H3O⁺-assisted cleavage of the Si–N bond of Si(NH2)(OH)2-NH2 (a Si3N4 model cluster) by H3PO4 in water, reactants plus 3 explicit H2O, preformed etchant complex conc. 1 M, associative mechanism / PBE0-D3(BJ)/SMD//B3LYP-D4 (remark: this method missed its lab check) / ΔG_RC relative to isolated reactants (T = 25 °C) -26.5 kJ mol⁻¹ / activation free energy from the separated reactants to the first transition state (Si–O bond formation) at 25 °C -18.0 kJ mol⁻¹ / ΔG of the adduct intermediate with respect to the separate reactants at 25 °C -85.6 kJ mol⁻¹ / ΔG(separated reactants → TS2) for Si–N bond cleavage with transfer of hydrogen at 25 °C -51.3 kJ mol⁻¹ / relative Gibbs energy of the post-reaction complex (25 °C, separated reactants as zero) -131.1 kJ mol⁻¹
elementary step CH3C(CH)NH2* → CH3C(C)NH2* + H* at the Co/Si-terminated (110) surface of CoSi2 / rev-vdW-DF2 (remark: this method missed its lab check) / E_a from the adsorbed reactant 1.33 eV
a single W adatom on Ru(0001) with W in a quarter of its top layer / RPBE (remark: not checked against measurements; the added element's arrangement is assumed) / surface migration energy by the hopping mechanism, easiest direction 0.983 eV
4H-SiC, magnesium replacing silicon complexed with a native carbon interstitial, most stable geometry for each charge state / HSE06 (remark: it may have changed its form; not checked against measurements) / formation enthalpy change of the defect in charge state 0 with -2% equibiaxial strain in the (001) plane 690 meV
silicon (100)-(2×1) surface with one NH2 group and one hydrogen atom per dimer and the groups lined up on one side of the row, band of the antisymmetric N-H stretch of NH2 bonded to Hf and Si (one mode per cell) at the reacting site after the step N-H* + Hf(NEtMe)4 → N-Hf(NEtMe)3* + HNEtMe, 1.2 nm² surface cell / rev-vdW-DF2 (remark: the product may have lower forms) / vibrational frequency in the harmonic approximation 3350 cm⁻¹
H12Si108 model of a-Si:H with 10% H, reaction Si-Si + HCl → Si-Cl + H-Si of one molecule with one Si-Si bond, at one representative 2.37 Å bond, attacked Si coordinated to 4 Si, leaving Si coordinated to 4 Si at 90°, 96° and 116° to that bond / PBE0-D3(BJ) on r2SCAN+rVV10 geometries (remark: a learned potential made the glass; the molecule splits at another bond first) / theoretical Γ-point band gap of the product supercell 2.25 eV
2H-MoTe2 [P63/mmc], interstitial Ru / r2SCAN+rVV10 (remark: this charge state isn't settled) / closest ruthenium–molybdenum distance, charge state 0 2.61 Å
Sb adatom on free-standing monolayer GaSe / rev-vdW-DF2 (remark: the same atoms are lower as another defect; such values missed their lab check) / trap level E_t − E_v (0/−) 1.80 eV / trap depth E_c − E_t (0/−) 0.06 eV / (0/-1) charge transition level relative to the vacuum level -4.22 eV